Calculated properties

Te1 Zn1 (P6422, #181), Ta on the Zn site, 1 out of 12
functional: GGA-PBEsol
remark: doubtful: the cell isn't fully relaxed
net spin moment of the cell: 1 μB
largest spin moment on one atom: 0.613 μB

SiBiSe3 (R-3), In substituting for Si, 1 in 6
functional: rVV10
substitution energy: 0.74 eV

Mg1 Ru2 Ta1 (Fm-3m, #225)
functional: LDA+SOC
density of states within about 0.4 eV of the Fermi level: 0.703 states/eV per atom

Nb1 Ta2 (I4/mmm, #139), neutral Nb vacancy defect, 27 atoms/cell
functional: r²SCAN
mean outward shift of the defect site's first shell of neighbours: -0.103 Å
largest shift of a host atom: 0.103 Å

Be1 Mg1 O4 Zn2 (I-42m, #121)
functional: TASK
onset of strong absorption (10 per μm): 5.237 eV
reflectance at 589 nm: 7.096 %
refractive index at 589 nm: 1.726
extinction coefficient at 589 nm: 0.000
refractive index at 193 nm: 1.828
extinction coefficient at 193 nm: 0.227

Cu2 Ge1 Hg1 Se2 Te2 (C2, #5)
functional: vdW-DF3-opt2
density of states within about 0.4 eV of the Fermi level: 0.165 states/eV per atom

Hf1 Se1 Te7 Zr3 (Pm, #6), As on the Te site (site 5 of 7), 1 out of 14
functional: r²SCAN+D3(BJ)
lattice constant a: 6.816 Å
lattice constant b: 3.936 Å
lattice constant c: 13.28 Å
mean distance from the doped site to its 3 nearest neighbours: 2.641 Å
change in volume per atom: -1.970 %

Ag8 Cu1 Sn2 (C2/m, #12)
functional: PET-OMat-S (machine-learned potential)
formation energy: 0.01 eV/atom